free-standing ZrO2 slab (parent phase: monoclinic P21/c, orientation: (111), cation layers: 5), with 1 HCl taken up on each face per 49 Å² cell by one-shot HSE06 on r2SCAN+rVV10 orbitals and geometries (remark: not checked against measurements; sensitive to the arrangement of H; the k-mesh can miss a band edge) → ionization energy averaged over both surfaces 8.46 eV, EA (average of both surfaces) 3.28 eV, calculated Eg (counting any surface states) 5.18 eV
gamma-InSe [R3m], W_{i} center by r2SCAN+rVV10 → nearest-neighbour W–Se distance, charge state +3 2.66 Å, nearest-neighbour W–Se distance, charge state 0 2.47 Å
Sn-doped CaTiO3 perovskite (4 Sn replacing Ti per 8 f.u.), one quasi-random cell, stress-free, space group P1, pseudocubic axes a ≤ b ≤ c, single domain at 0 K and fixed strain by LDA (remark: the same calculation in r2SCAN+rVV10 missed its lab check; the cell is polar, so this may be a frozen ferroelectric's response; r2SCAN+rVV10 overestimates undoped CaTiO3's permittivity) → differential permittivity along a averaged over fields from −1 to +1 MV/cm 57.9, P(1 MV/cm) − P(0) along a in the stiffer sense 4.09 μC cm⁻², dielectric energy density under 1 MV/cm applied in the less polarizable sense along a 1.91 J/cm³, field-induced polarization along a at 1 MV/cm (softer sense) 5.98 μC cm⁻², volumetric energy density on charging to 1 MV cm⁻¹ in the dielectrically softer sense along a 2.98 J/cm³
H/Si(100)-(2×1) (1 ML, one H per dimer atom), F atom (in F4S, which has no bond to the surface; bonded to S; F-S 1.56 Å; one of 2 alike) of reacted SF6 (split into F4S (with no bond to the surface) and 2 × F (on Si)), coverage 0.85 per nm² by r2SCAN ΔSCF on r2SCAN+rVV10 geometries (remark: not checked against measurements; other products may be lower; less sure, as electrons probably drifted into a level that the hole pulls down) → F 1s binding energy minus that of F bonded to S in gaseous SF6 -1.66 eV, final-state term of ΔBE(F 1s) vs. gas-phase SF6 (reference F bonded to S) -1.81 eV
H-transfer step from adsorbed CHCCHCCCH to the Ru(10-11) surface, CHCCHCCCH* → CHCCCHCC* + H* by RPBE//rev-vdW-DF2 (remark: not checked against measurements) → reaction energy for separately adsorbed reactants and products -0.07 eV
Heusler Cu2HfAl [Fm-3m] by RPBE → unit-cell parameter a 6.271 Å [observed: a = 6.172 Å (L2_1 (Heusler))]
InGaZnO4 (amorphous, quench rate = 3 K/ps), Ga atom (with a share of the trapped electrons; neighbours O at 1.88, 1.88 and 1.97 Å; nearest metal Zn at 2.51 Å; 1.41 Å from the defect) at an O vacancy (charge 0; the missing O was bonded to 2 Ga and 1 Zn; nearest metals Ga at 1.4 Å, Zn at 1.4 Å, Ga at 2.1 Å, Zn at 3.5 Å and Zn at 3.6 Å) by LAK ΔSCF on r2SCAN geometries (remark: not checked against measurements; a learned potential made the glass) → Ga 2p core-level shift (CLS) from the mean Ga binding energy in the pristine film -0.93 eV
w-AlN, K_{Al} center by HSE06 (remark: the host's gap may be too narrow) → trap level Et − Ev (-/2-) 2.11 eV, trap depth Ec − Et (-/2-) 3.49 eV
association equilibrium [MoO2F4]²⁻ + HF ⇄ [MoOF5(OH)]²⁻ in aqueous medium by DLPNO-CCSD(T)/CBS//B3LYP-D4 plus ωB97M-V/SMD solvation with no outer waters (remark: not checked against measurements, and ωB97M-V/SMD's mean absolute error on binding constants is 8.1 log units) → base-10 logarithm of the equilibrium constant at 25 °C -15.8
cleavage of the Ga–N bond by HF in water for the Ga(OH)2(H2O)-NH2 cluster model of GaN, 3 further explicit waters, etchant at 1 mol/L, a path on which the metal first binds the new group by LC-ωPBE-D3(BJ)/SMD//B3LYP-D4 (remark: this method missed its lab check; the change with temperature is unreliable; the metal has fewer neighbors than in many solids, so may react far more easily than its film; the metal may hold too few waters; ωB97M-V's barriers on metals are below measured ones) → log10 of the Eyring rate constant per bond (s⁻¹) at 80 °C and 1 M etchant 5.6
CuAu-I ordered In0.5Ga0.5As [P-4m2], V_{As}-V_{Ga} complex, an ordered alloy, in its lowest form at each charge by DD-r2SCAN (remark: not checked against measurements) → minimum eigenvalue of the elastic dipole tensor P(q = -2), electron chemical potential at the VBM (positive for a defect that expands the host) -19.6 eV, intermediate principal value of the force dipole tensor (elastic dipole, positive for dilation of the crystal) in the -2 charge state, EF at the valence band top -8.4 eV, most positive principal value of the elastic dipole tensor for charge state -2, Fermi level pinned at the VBM (positive for an expansive defect) -5.3 eV
baddeleyite-type HfO2, Mo_{i} center, charge -3, spin 1/2, about C1 symmetry, nucleus: Hf with 7 O at 2.04 to 2.25 Å, 4.4 Å from the atom with the most spin by PBEsol on HSE06 geometries (remark: this charge is never the stable one) → Voronoi spin population of the atom 0.011 electrons